Calculated properties

C2HgN2Se2 in C2/m, No. 12, 0.5 GPa
functional: rev-vdW-DF2
me*: 0.69 m_e

Cs2GeCl5Br in I4mm, +1.5% uniaxial strain along [001]
functional: PBEsol
me*: 0.55 m_e

C2H10N2O5 in P2_12_12, No. 18, 4 GPa
functional: rVV10
me*: 1.60 m_e

NaIn2Br3 in C2/c, No. 15, C2-ordered, unlike-pair fraction 56%
functional: PBEsol
remark: doubtful: it relaxed to a cell whose proportions differ from the given one's by over 8%
me*: 0.37 m_e